Relaxed structures from a DFT study of these cases:
- an O vacancy with added F near the interface of monoclinic HfO2(001) on amorphous SiO2
- an O vacancy near the interface of monoclinic HfO2(001) on amorphous SiO2

They can include metastable forms and reference structures, such as a clean host or a free molecule. Learned potentials proposed many of the starting structures, and made any amorphous part.

A periodic cell (FHf50O178Si39, charge +1), relaxed in r2SCAN:
268
Lattice="11.4649 0 0 0.1224 11.5557 0 0 0 26.6217" pbc="T T T"
O 10.535 1.822 0.075
O 0.559 4.061 0.053
O 2.905 8.623 0.126
O 7.954 8.817 0.114
O 3.494 11.301 0.128
O 1.193 6.718 0.206
O 6.152 4.149 0.328
O 7.472 0.299 0.43
O 2.793 2.27 0.52
O 9.663 5.273 0.545
O 0.61 9.294 0.526
Hf 5.726 11.393 0.65
O 5.458 6.996 0.812
Hf 3.547 6.75 0.983
Hf 10.02 8.984 0.965
Hf 0.798 2.209 1.223
Hf 9.122 0.763 1.295
Hf 7.774 4.459 1.251
Hf 4.742 3.153 1.398
Hf 0.148 5.565 1.581
Hf 2.435 10.073 1.585
Hf 6.837 7.985 1.692
O 1.219 0.291 1.804
O 8.349 2.658 1.782
O 3.617 4.858 1.769
O 5.895 9.745 1.925
O 10.653 7.335 2.012
O 5.461 1.395 2.349
O 10.156 10.688 2.379
O 0.924 3.755 2.544
O 7.758 6.14 2.471
O 3.319 8.332 2.612
O 10.828 1.725 2.738
O 8.643 8.659 2.71
O 6.336 3.944 2.85
O 1.698 6.263 2.827
O 3.847 10.912 2.858
O 8.037 0.464 3.042
O 10.35 5.101 3.244
O 3.547 2.82 3.256
O 1.25 9.706 3.309
O 5.939 7.566 3.543
Hf 7.182 2.186 3.696
Hf 2.623 4.587 3.693
Hf 9.504 6.956 3.711
Hf 0.333 11.534 3.655
Hf 4.876 9.324 3.791
Hf 3.961 1.023 4.047
Hf 8.7 10.346 4.015
Hf 10.858 3.326 4.141
Hf 6.335 5.632 4.161
Hf 1.788 7.911 4.157
O 1.926 0.749 4.439
O 8.859 3.019 4.492
O 4.328 5.383 4.459
O 6.736 10.001 4.494
O 11.242 7.545 4.582
O 5.805 1.304 5.029
O 1.302 3.588 5.108
O 8.226 5.897 5.116
O 10.503 10.502 5.06
O 3.671 8.218 5.195
O 11.12 1.418 5.347
O 6.602 3.737 5.403
O 2.07 6.03 5.421
O 8.943 8.329 5.367
O 4.451 10.675 5.415
O 8.129 0.257 5.548
O 3.576 1.991 5.96
O 10.496 4.369 5.962
O 1.396 8.905 6.013
O 5.975 6.455 6.092
Hf 1.569 1.695 6.288
Hf 8.47 4.055 6.331
Hf 10.842 8.604 6.345
Hf 6.436 10.927 6.29
Hf 3.947 6.319 6.355
Hf 9.808 0.414 6.692
Hf 5.329 2.7 6.694
Hf 0.765 5.031 6.765
Hf 7.687 7.338 6.764
Hf 3.162 9.637 6.774
O 6.431 8.945 7
O 2.118 11.375 7.047
O 4.319 4.472 7.117
O 8.993 2.288 7.173
O 11.342 6.826 7.249
F 8.437 10.224 7.215
O 6.273 1.022 7.67
O 1.663 3.342 7.722
O 10.941 10.271 7.651
O 8.564 5.635 7.788
O 3.962 7.89 7.809
O 0.123 1.308 7.934
O 6.989 3.642 8.002
O 9.386 8.122 8.037
O 4.776 10.516 7.982
O 2.434 5.885 8.051
O 4.345 2.421 8.585
O 9.075 0.297 8.696
O 11.174 4.695 8.659
O 6.683 7.044 8.748
O 2.102 9.304 8.747
Hf 7.921 1.925 8.921
Hf 3.312 4.139 8.93
Hf 5.63 8.776 8.921
Hf 1.062 11.101 8.856
Hf 10.226 6.494 9.05
Hf 9.326 9.885 9.214
Hf 4.715 0.57 9.28
Hf 0.149 2.859 9.353
Hf 7.097 5.195 9.414
Hf 2.458 7.432 9.407
O 2.698 0.33 9.606
O 7.354 9.643 9.609
O 5.049 4.922 9.848
O 9.633 2.544 9.912
O 0.478 7.157 9.968
O 11.242 10.077 10.227
O 6.602 0.857 10.273
O 2.044 3.082 10.302
O 8.944 5.404 10.438
O 0.44 0.962 10.517
O 4.342 7.738 10.468
O 5.152 10.221 10.525
O 7.306 3.317 10.556
O 2.737 5.555 10.646
O 9.543 7.962 10.708
O 8.96 10.929 11.114
O 4.322 1.517 11.151
O 11.284 3.775 11.347
Hf 2.308 1.129 11.493
O 2.07 8.492 11.522
Hf 7.076 10.51 11.532
Hf 9.211 3.669 11.619
Hf 4.69 5.888 11.612
O 6.668 6.059 11.56
Hf 11.297 8.411 11.651
Hf 10.577 0.063 11.812
Hf 6.127 2.208 11.799
Hf 1.608 4.431 11.973
Hf 4.064 9.438 12.007
O 2.883 10.912 12.137
Hf 8.309 7.052 12.343
O 7.324 8.728 12.258
O 4.927 3.826 12.498
O 1.617 7.467 12.49
O 9.622 1.673 12.831
O 10.895 9.952 12.762
O 7.197 0.692 12.892
O 2.514 2.805 12.896
O 0.71 0.664 13.118
O 7.603 3.108 13.066
O 9.448 4.987 13.101
O 10.404 7.243 13.148
O 5.457 10.535 13.101
O 3.179 5.48 13.192
O 4.141 7.72 13.159
O 0.641 5.322 13.445
Si 3.978 3.027 13.581
O 4.763 1.561 13.685
Si 8.227 1.733 13.676
Si 2.798 6.968 13.665
Si 10.628 5.77 13.889
Si 5.049 0.029 14.311
O 8.038 6.968 14.321
O 1.55 9.848 14.276
Si 0.808 11.324 14.463
O 3.864 3.587 15.042
O 2.224 7.418 15.091
O 3.919 10.957 15.069
O 10.779 11.1 15.101
O 8.174 1.696 15.295
O 6.153 0.209 15.446
O 10.56 5.471 15.478
Si 1.529 8.831 15.549
O 8.905 9.175 15.499
O 1.554 0.462 15.67
Si 8.21 7.705 15.734
O 11.441 8.663 15.917
Si 10.291 9.826 15.999
Si 6.878 1.39 16.278
Si 2.887 11.128 16.3
O 5.951 2.727 16.417
O 6.764 7.858 16.41
Si 4.578 3.606 16.491
O 2.364 9.627 16.7
O 4.784 5.177 16.779
O 9.068 6.925 16.893
Si 10.316 5.912 17.029
O 3.452 0.337 17.527
O 3.491 2.986 17.497
O 10.164 10.322 17.51
O 0.181 6.654 17.57
O 4.575 7.737 17.648
O 7.199 0.808 17.745
Si 6.091 8.334 17.787
Si 4.21 6.175 17.932
O 6.344 9.919 17.855
O 10.061 4.728 18.148
O 2.63 6.008 18.095
Si 3.082 1.69 18.361
O 1.508 1.653 18.676
Si 7.028 11.088 18.745
Si 1.229 6.409 18.773
Si 10.05 10.581 19.091
O 6.664 7.712 19.182
O 4.977 5.69 19.264
O 10.733 0.373 19.447
O 8.457 10.693 19.414
Si 10.727 4.404 19.634
O 1.393 7.751 19.633
O 3.994 1.742 19.672
O 0.666 5.212 19.697
Si 0.381 1.471 19.834
O 11.031 2.852 19.907
O 10.764 9.374 19.909
O 5.917 11.362 19.88
Si 6.155 6.451 20.063
O 7.392 5.464 20.31
Si 0.753 8.939 20.499
O 1.814 10.174 20.454
Si 4.815 0.799 20.691
O 9.801 4.864 20.879
O 1.166 1.042 21.207
O 5.853 1.722 21.496
Si 8.345 5.009 21.537
O 5.491 6.838 21.498
O 3.663 0.038 21.571
Si 2.182 11.279 21.6
O 5.231 4.2 21.968
O 0.591 8.483 22.048
O 7.763 3.589 22.126
Si 6.258 3.007 22.363
Si 5.053 5.701 22.569
O 8.328 6.168 22.693
O 1.701 10.636 23.031
O 3.567 5.847 23.12
Si 0.767 9.329 23.416
O 6.069 2.476 23.892
O 6.03 5.792 23.855
O 10.777 9.765 23.948
Si 7.421 6.567 23.995
O 10.163 0.667 24.316
O 7.143 8.13 24.254
O 11.322 2.94 24.397
O 1.721 4.712 24.363
O 8.285 10.386 24.493
O 3.551 1.398 24.593
Si 3.238 5.179 24.57
O 1.375 8.416 24.605
O 10.705 5.443 24.759
Si 9.816 10.737 24.786
Si 4.817 2.42 24.893
O 4.138 3.872 24.922
Si 0.359 4.33 25.062
Si 11.146 1.568 25.184
O 8.155 5.986 25.324
Si 7.286 9.377 25.291
O 1.162 0.999 25.676
O 3.487 6.206 25.736
O 5.938 10.133 25.718
Si 9.699 6.173 25.784
Si 2.793 1.057 25.99
O 10.158 7.685 26.006
Si 1.411 8.207 26.203
O 5.224 1.821 26.366
O 9.992 10.737 26.407

A periodic cell (FHf50O178Si39, net moment 1 μB), relaxed in r2SCAN:
268
Lattice="11.4649 0 0 0.1224 11.5557 0 0 0 26.6217" pbc="T T T"
O 0.522 4.089 0.025
O 10.486 1.849 0.066
O 2.873 8.647 0.075
O 7.927 8.854 0.098
O 3.441 11.325 0.064
O 1.161 6.739 0.175
O 6.122 4.17 0.267
O 2.764 2.299 0.481
O 9.643 5.305 0.521
O 0.58 9.32 0.483
O 7.439 0.271 0.575
Hf 5.667 11.415 0.662
O 5.448 7.007 0.772
Hf 3.532 6.787 0.943
Hf 9.989 9.031 0.949
Hf 0.768 2.243 1.193
Hf 7.735 4.511 1.197
Hf 9.11 0.805 1.356
Hf 4.706 3.198 1.356
Hf 2.404 10.107 1.53
Hf 0.128 5.593 1.559
O 1.185 0.324 1.746
O 3.59 4.899 1.724
Hf 6.818 8.005 1.667
O 8.295 2.711 1.764
O 5.842 9.738 1.866
O 10.626 7.367 1.974
O 5.464 1.458 2.338
O 7.741 6.173 2.44
O 10.121 10.709 2.36
O 0.906 3.784 2.516
O 3.295 8.368 2.557
O 10.806 1.761 2.71
O 8.614 8.684 2.702
O 6.282 4.033 2.787
O 1.678 6.29 2.793
O 3.851 10.979 2.756
O 8.132 0.581 3.223
O 3.538 2.865 3.21
O 10.332 5.137 3.218
O 1.242 9.748 3.245
O 5.909 7.607 3.508
Hf 0.209 0.017 3.626
Hf 7.134 2.305 3.65
Hf 2.608 4.628 3.676
Hf 9.497 6.989 3.683
Hf 4.84 9.371 3.742
Hf 3.961 1.063 4.008
Hf 10.857 3.365 4.129
Hf 6.304 5.689 4.135
Hf 1.774 7.95 4.112
Hf 8.675 10.339 4.054
O 1.929 0.801 4.384
O 4.309 5.414 4.445
O 6.661 10.1 4.406
O 8.847 3.046 4.468
O 11.221 7.581 4.535
O 5.863 1.314 5.016
O 10.548 10.562 5.002
O 1.303 3.65 5.077
O 8.219 5.933 5.091
O 3.652 8.259 5.15
O 11.147 1.486 5.313
O 4.365 10.748 5.33
O 6.587 3.788 5.351
O 2.05 6.093 5.396
O 8.934 8.403 5.371
O 8.293 11.395 5.844
O 3.589 2.058 5.883
O 10.487 4.384 5.938
O 1.365 8.98 5.899
O 5.955 6.537 6.05
Hf 1.588 1.747 6.272
Hf 8.472 4.039 6.319
Hf 10.853 8.637 6.326
Hf 6.295 11.025 6.25
Hf 3.897 6.37 6.368
Hf 9.911 0.444 6.687
Hf 5.301 2.774 6.702
Hf 7.753 7.268 6.741
Hf 3.114 9.666 6.739
Hf 0.756 5.076 6.773
O 6.304 8.802 6.755
O 2.13 11.452 7.021
O 8.957 2.254 7.111
O 4.346 4.55 7.123
O 11.292 6.87 7.217
O 6.191 1.097 7.625
O 10.859 10.287 7.585
O 1.645 3.367 7.689
O 8.587 5.625 7.742
O 3.963 7.943 7.776
O 0.105 1.31 7.921
F 7.391 10.178 7.857
O 4.79 10.507 7.921
O 6.998 3.649 7.971
O 2.418 5.921 8.024
O 9.304 8.182 8.032
O 4.258 2.442 8.528
O 1.977 9.305 8.484
O 8.952 0.186 8.576
O 11.152 4.722 8.61
O 6.679 7.032 8.634
Hf 7.898 1.899 8.898
Hf 1.044 11.108 8.854
Hf 3.306 4.218 8.965
Hf 5.668 8.789 8.955
Hf 10.217 6.524 9.077
Hf 4.69 0.596 9.265
Hf 9.245 9.855 9.34
Hf 0.148 2.907 9.355
Hf 7.094 5.21 9.416
Hf 2.476 7.565 9.433
O 2.684 0.238 9.652
O 5.09 4.912 9.846
O 9.626 2.486 9.852
O 0.517 7.106 9.903
O 7.379 9.239 10.008
O 11.165 10.122 10.139
O 6.583 0.84 10.215
O 2.012 3.179 10.285
O 8.948 5.358 10.366
O 4.43 7.758 10.357
O 0.436 0.984 10.514
O 7.308 3.299 10.52
O 5.139 10.247 10.508
O 2.825 5.612 10.623
O 9.687 7.866 10.767
O 4.301 1.611 11.053
O 2.084 8.861 11.08
O 8.907 10.957 11.125
O 11.249 3.875 11.255
Hf 2.289 1.212 11.504
O 6.709 6.172 11.531
Hf 9.201 3.639 11.58
Hf 4.71 5.919 11.624
Hf 0.088 8.242 11.702
Hf 7.052 10.384 11.697
Hf 6.117 2.173 11.77
Hf 10.714 11.535 11.784
Hf 3.821 9.49 11.871
Hf 1.543 4.599 12.025
Hf 8.409 7.049 12.44
O 3.011 11.163 12.354
O 4.998 3.852 12.461
O 1.455 6.875 12.544
O 7.641 8.818 12.637
O 10.994 9.847 12.669
O 9.617 1.651 12.769
O 2.528 2.891 12.827
O 7.185 0.664 12.879
O 7.595 3.075 13.027
O 3.989 7.731 12.968
O 0.661 0.655 13.111
O 9.366 4.95 13.078
O 5.422 10.487 13.105
O 10.489 7.091 13.223
O 3.29 5.404 13.262
Si 3.988 3.1 13.522
O 4.767 1.594 13.589
Si 8.233 1.706 13.63
Si 2.707 6.895 13.568
O 0.483 4.791 13.663
Si 10.59 5.587 13.956
Si 5.003 0.051 14.242
O 1.572 9.82 14.239
O 8.086 6.847 14.418
Si 0.792 11.285 14.429
O 3.876 3.519 15.034
O 2.285 7.41 15.048
O 10.747 11.015 15.013
O 3.886 11.062 15.077
O 8.187 1.679 15.254
O 6.114 0.246 15.387
Si 1.579 8.798 15.514
O 10.402 5.367 15.554
O 8.926 9.102 15.557
O 1.468 0.41 15.692
Si 8.223 7.641 15.794
O 11.495 8.637 15.927
Si 10.321 9.774 15.98
Si 6.877 1.391 16.219
Si 2.852 11.134 16.297
O 5.987 2.747 16.412
O 6.758 7.825 16.429
Si 4.594 3.593 16.466
O 2.405 9.604 16.668
O 4.772 5.17 16.752
O 9.048 6.909 17.015
Si 10.265 5.852 17.089
O 3.521 2.982 17.497
O 10.23 10.351 17.473
O 3.369 0.33 17.563
O 0.177 6.56 17.563
O 7.202 0.794 17.686
O 4.56 7.723 17.66
Si 6.073 8.329 17.783
O 6.316 9.916 17.837
Si 4.212 6.152 17.919
O 2.638 5.973 18.131
O 10.021 4.695 18.242
Si 3.062 1.71 18.363
O 1.488 1.747 18.696
Si 7.03 11.091 18.693
Si 1.221 6.369 18.773
Si 10.064 10.597 19.046
O 5.01 5.664 19.238
O 6.648 7.732 19.193
O 10.739 0.386 19.438
O 8.466 10.694 19.352
O 1.361 7.732 19.611
O 3.974 1.744 19.68
Si 10.719 4.397 19.708
O 0.666 5.193 19.736
O 5.942 11.389 19.849
Si 0.377 1.485 19.85
O 10.759 9.388 19.88
O 11.007 2.847 20.014
Si 6.154 6.455 20.052
O 7.406 5.491 20.328
O 1.823 10.15 20.434
Si 0.739 8.933 20.467
Si 4.822 0.798 20.669
O 9.811 4.89 20.959
O 1.184 1.019 21.2
O 3.683 0.007 21.547
O 5.847 1.725 21.492
O 5.465 6.838 21.479
Si 8.337 5.034 21.567
Si 2.2 11.255 21.575
O 5.215 4.205 21.959
O 0.555 8.491 22.021
O 7.747 3.611 22.142
Si 6.244 3.015 22.354
Si 5.025 5.706 22.55
O 8.295 6.196 22.721
O 1.716 10.618 23.009
O 3.533 5.842 23.087
Si 0.746 9.338 23.385
O 6.048 2.492 23.885
O 5.986 5.815 23.851
O 10.771 9.812 23.925
Si 7.371 6.597 24.008
O 10.114 0.703 24.295
O 1.684 4.721 24.339
O 7.087 8.16 24.261
O 11.245 2.984 24.38
Si 3.202 5.192 24.544
O 8.268 10.404 24.47
O 3.52 1.429 24.558
O 1.335 8.407 24.569
O 10.67 5.49 24.735
Si 9.796 10.766 24.77
Si 4.791 2.438 24.876
O 4.107 3.891 24.909
Si 0.314 4.365 25.038
Si 11.086 1.61 25.169
O 8.11 6.019 25.34
Si 7.258 9.419 25.281
O 1.115 1.056 25.635
O 3.452 6.233 25.697
O 5.925 10.206 25.697
Si 9.668 6.216 25.769
Si 2.747 1.091 25.947
O 10.119 7.729 25.977
Si 1.375 8.224 26.168
O 5.199 1.834 26.346
O 9.963 10.774 26.388

A periodic cell (FHf50O178Si39, charge +2, net moment 1 μB), relaxed in HSE06:
268
Lattice="11.4649 0 0 0.1224 11.5557 0 0 0 26.6217" pbc="T T T"
O 0.521 4.089 0.029
O 10.484 1.844 0.084
O 2.881 8.654 0.067
O 7.942 8.849 0.09
O 3.441 11.334 0.078
O 1.194 6.743 0.211
O 6.136 4.157 0.298
O 2.777 2.306 0.499
O 9.628 5.304 0.516
O 0.59 9.311 0.489
O 7.447 0.279 0.596
Hf 5.686 11.412 0.622
O 5.476 7.026 0.721
Hf 3.566 6.794 0.886
Hf 9.999 9.024 0.941
Hf 0.774 2.246 1.187
Hf 7.742 4.504 1.223
Hf 9.118 0.801 1.372
Hf 4.701 3.201 1.355
Hf 2.396 10.108 1.518
Hf 0.118 5.596 1.551
Hf 6.822 8.014 1.649
O 3.604 4.928 1.749
O 1.181 0.324 1.764
O 8.296 2.702 1.806
O 5.846 9.75 1.875
O 10.625 7.366 2.002
O 5.458 1.474 2.356
O 10.117 10.708 2.39
O 0.894 3.79 2.521
O 7.739 6.183 2.457
O 3.271 8.365 2.547
O 10.811 1.762 2.72
O 8.61 8.681 2.714
O 6.296 4.045 2.816
O 1.639 6.276 2.83
O 3.835 10.972 2.775
O 3.519 2.864 3.203
O 10.306 5.124 3.213
O 1.231 9.744 3.249
O 8.123 0.564 3.26
O 5.868 7.588 3.464
Hf 0.204 0.009 3.614
Hf 7.131 2.301 3.647
Hf 2.609 4.631 3.656
Hf 9.485 6.974 3.679
Hf 4.822 9.356 3.709
Hf 3.961 1.068 3.993
Hf 10.843 3.367 4.119
Hf 6.31 5.709 4.145
Hf 1.754 7.943 4.088
Hf 8.657 10.318 4.067
O 1.925 0.803 4.397
O 8.841 3.046 4.505
O 4.312 5.4 4.476
O 6.648 10.019 4.467
O 11.211 7.563 4.567
O 5.851 1.325 5.028
O 10.531 10.561 5.04
O 1.284 3.649 5.085
O 8.201 5.943 5.121
O 3.62 8.261 5.139
O 11.137 1.478 5.319
O 4.369 10.73 5.33
O 6.59 3.798 5.376
O 2.05 6.085 5.408
O 8.941 8.393 5.386
O 3.585 2.072 5.879
O 10.483 4.405 5.943
O 1.344 8.995 5.897
O 8.27 11.334 5.9
O 5.948 6.643 6.043
Hf 1.585 1.766 6.236
Hf 8.472 4.076 6.309
Hf 3.916 6.363 6.327
Hf 10.848 8.626 6.306
Hf 6.277 10.985 6.256
Hf 9.899 0.433 6.666
Hf 5.306 2.771 6.679
Hf 3.08 9.684 6.689
Hf 0.757 5.08 6.753
Hf 7.692 7.369 6.775
O 2.129 11.468 7.023
O 8.971 2.248 7.128
O 4.365 4.557 7.134
O 11.298 6.872 7.247
O 6.741 9.17 7.162
O 10.87 10.295 7.643
O 6.203 1.072 7.658
O 1.639 3.382 7.698
O 3.996 7.984 7.74
O 8.554 5.684 7.786
O 0.1 1.301 7.933
O 4.759 10.54 7.909
O 7.021 3.646 7.977
O 2.438 5.944 8.029
O 9.348 8.212 8.073
O 8.782 0.059 8.494
O 4.268 2.45 8.514
O 2.009 9.314 8.492
O 11.13 4.713 8.612
O 6.65 7.072 8.699
Hf 7.907 1.887 8.848
Hf 5.542 8.773 8.847
Hf 1.113 11.142 8.843
Hf 3.316 4.231 8.943
Hf 10.224 6.505 9.052
Hf 4.684 0.631 9.244
Hf 0.175 2.899 9.339
Hf 9.489 9.872 9.298
Hf 7.087 5.219 9.415
Hf 2.44 7.56 9.438
O 2.718 0.268 9.653
F 7.424 9.474 9.744
O 9.644 2.412 9.853
O 5.101 4.89 9.864
O 0.492 7.123 9.942
O 11.266 10.154 10.179
O 6.587 0.822 10.264
O 2.025 3.184 10.283
O 8.947 5.382 10.45
O 4.386 7.75 10.358
O 0.47 0.995 10.538
O 7.35 3.287 10.491
O 5.211 10.196 10.47
O 2.833 5.61 10.617
O 9.655 7.881 10.82
O 4.332 1.637 11.042
O 2.095 8.835 11.111
O 8.945 10.927 11.08
O 11.259 3.869 11.231
Hf 2.322 1.221 11.518
Hf 9.251 3.56 11.547
O 6.714 6.151 11.517
Hf 4.697 5.94 11.618
Hf 7.005 10.715 11.579
Hf 6.102 2.306 11.778
Hf 0.124 8.225 11.756
Hf 10.752 11.541 11.825
Hf 3.85 9.463 11.858
Hf 1.568 4.589 12.006
Hf 8.55 6.762 12.346
O 7.402 8.705 12.289
O 3.037 11.141 12.301
O 5 3.896 12.504
O 1.484 6.854 12.572
O 10.978 9.833 12.675
O 7.175 0.783 12.842
O 9.61 1.662 12.777
O 2.546 2.901 12.819
O 7.629 3.145 13.015
O 4.015 7.718 12.969
O 5.463 10.569 13.04
O 0.68 0.625 13.131
O 9.399 4.931 13.066
O 10.547 7.014 13.216
O 7.953 9.525 13.151
O 3.306 5.394 13.259
O 4.771 1.64 13.579
Si 3.976 3.139 13.561
O 0.516 4.715 13.649
Si 2.736 6.883 13.593
Si 8.234 1.781 13.652
Si 10.654 5.522 13.973
Si 5.019 0.097 14.222
O 1.593 9.802 14.24
O 8.08 6.978 14.272
Si 0.816 11.26 14.462
O 10.776 10.982 15.037
O 3.909 11.082 15.032
O 3.84 3.511 15.074
O 2.331 7.41 15.059
O 6.15 0.273 15.338
O 8.177 1.731 15.258
O 10.431 5.284 15.542
Si 1.642 8.804 15.538
O 9.006 9.046 15.624
O 1.501 0.398 15.695
Si 8.231 7.617 15.75
O 0.109 8.645 15.982
Si 10.379 9.755 16.044
Si 6.869 1.405 16.233
Si 2.907 11.15 16.289
O 5.964 2.747 16.413
O 6.766 7.833 16.363
Si 4.576 3.599 16.505
O 4.757 5.176 16.748
O 2.497 9.615 16.653
O 8.987 6.761 16.918
Si 10.246 5.769 17.084
O 3.43 0.365 17.527
O 3.518 2.999 17.546
O 10.275 10.355 17.513
O 0.12 6.533 17.56
O 4.58 7.719 17.622
O 7.19 0.778 17.674
Si 6.097 8.304 17.749
O 6.352 9.888 17.827
Si 4.19 6.167 17.91
O 2.608 6.021 18.085
O 10.025 4.615 18.226
Si 3.076 1.702 18.387
O 1.504 1.686 18.705
Si 7.035 11.072 18.694
Si 1.189 6.364 18.758
O 6.672 7.671 19.137
Si 10.072 10.598 19.086
O 4.969 5.667 19.228
O 8.471 10.698 19.349
O 10.741 0.382 19.479
O 1.31 7.719 19.601
O 3.983 1.714 19.699
Si 10.729 4.359 19.703
O 0.665 5.172 19.708
O 5.943 11.366 19.838
Si 0.402 1.457 19.878
O 10.742 9.385 19.922
O 11.052 2.827 20.038
Si 6.15 6.423 20.023
O 7.385 5.438 20.297
Si 0.723 8.912 20.488
O 1.822 10.113 20.451
Si 4.832 0.763 20.681
O 9.801 4.866 20.925
O 1.213 0.985 21.217
O 5.855 1.691 21.501
Si 8.327 5.003 21.535
O 5.475 6.817 21.451
Si 2.217 11.214 21.586
O 3.822 11.517 21.55
O 5.235 4.184 21.959
O 0.546 8.465 22.039
O 7.756 3.582 22.128
Si 6.257 2.988 22.348
Si 5.037 5.69 22.527
O 8.287 6.178 22.675
O 1.734 10.582 23.021
O 3.54 5.807 23.062
Si 0.753 9.316 23.393
O 5.986 5.835 23.831
O 6.055 2.474 23.883
Si 7.383 6.595 23.965
O 10.791 9.804 23.955
O 7.119 8.16 24.235
O 10.133 0.696 24.313
O 1.7 4.683 24.341
O 11.228 2.987 24.394
Si 3.215 5.168 24.517
O 8.287 10.406 24.476
O 3.522 1.43 24.568
O 1.333 8.38 24.578
O 10.701 5.501 24.745
Si 9.813 10.762 24.78
Si 4.8 2.431 24.869
O 4.127 3.885 24.922
Si 0.324 4.36 25.036
Si 11.085 1.617 25.182
O 8.131 6.023 25.294
Si 7.281 9.406 25.262
O 1.121 1.096 25.676
O 3.45 6.219 25.667
O 5.95 10.191 25.693
Si 9.67 6.207 25.756
Si 2.76 1.105 25.958
O 10.139 7.708 26.009
Si 1.383 8.215 26.171
O 5.197 1.829 26.349
O 9.966 10.77 26.406
